First-principles data

Compound & Symmetry & Method & Remark & ΔE$_{f}$ [eV atom⁻¹] \\
\hline
FePd$_{4}$Mg$_{5}$ & P4/mmm, #123 & MACE-MPA-0 (machine-learned potential) & doubtful: it relaxed to a cell whose proportions differ from the given one's by over 8% & -0.51 \\
Cu$_{5}$Co$_{3}$Ti$_{8}$ & P4mm, #99 & r2SCAN & - & -0.12 \\
AlInS$_{2}$ & R$\bar{3}$m, #166 & HSE06 & doubtful: it includes the strain energy of another functional's geometry & -0.80 \\
GaZnCd$_{4}$N$_{2}$ & P$\bar{6}$m2, #187 & HSE06 & - & 0.56 \\
AlV$_{2}$ & I4/mcm, #140 & RPA@r2SCAN & doubtful: it includes the strain energy of another functional's geometry & 0.03 \\
InNi$_{4}$La$_{2}$Si$_{3}$ & P$\bar{4}$m2, #115 & HSE06 & doubtful: it includes the strain energy of another functional's geometry & -0.68 \\
CuMnCeGe$_{2}$ & I$\bar{4}$m2, #119 & LDA & doubtful: it includes the strain energy of another functional's geometry & -0.37 \\
MgBaSi & P6$_{3}$/mmc, #194 & LDA & doubtful: it includes the strain energy of another functional's geometry & -0.33 \\
Li2InGaSe4 & I-42m & PBEsol & - & -0.74 \\
BiSc$_{2}$Y$_{2}$Te$_{3}$ & Cmmm, #65 & PET-MAD-S 1.6 (machine-learned potential) & - & -1.31 \\
Al$_{2}$Co$_{8}$MoTa & P3m1, #156 & SevenNet-l3i5 (machine-learned potential) & - & -0.21 \\
La$_{3}$O & R$\bar{3}$c, #167 & PBEsol & - & -1.39 \\
Al$_{3}$In$_{4}$AgBa$_{2}$ & P$\bar{4}$m2, #115 & HSE06 & - & -0.35 \\
Rh4Pd5 & I4/mmm & r2SCAN & - & 0.10 \\
InNbF8 & Amm2 & PET-MAD-S 1.6+D3(BJ) (machine-learned potential) & - & -3.09 \\
SmLiS$_{2}$ & R$\bar{3}$m, #166 & PBEsol & - & -1.71 \\
MgInSnBi & P4mm & SevenNet-l3i5 (machine-learned potential) & - & -0.06 \\
Cu$_{2}$CaO$_{3}$ & Cmmm, #65 & r2SCAN+rVV10 & doubtful: it includes the strain energy of another functional's geometry & -1.57 \\
Mg2LaNi & Cmcm & r2SCAN & - & -0.23 \\
NbWTiC$_{3}$ & P3m1, #156 & PBEsol & - & -0.52 \\
AuTlThSe$_{3}$ & Cmcm, #63 & PBEsol & - & -0.99 \\
Hf2Al & I4/mmm & LDA & doubtful: it includes the strain energy of another functional's geometry & -0.23 \\
Pd$_{2}$AsTe & P$\bar{6}$m2, #187 & RPA@r2SCAN & - & -0.29 \\
Na$_{2}$HCl & P4/mmm, #123 & RPA@r2SCAN & - & -1.17 \\